We ran HSE06@PBE on InGaO3 [R32] (+1% equibiaxial strain in (0001)) and found that its theoretical Eg^dir is 3.289 eV. In experiments on unstrained InGaO3 (β-Ga2O3 type, C2/m), the band gap is 3.3 eV (approximate).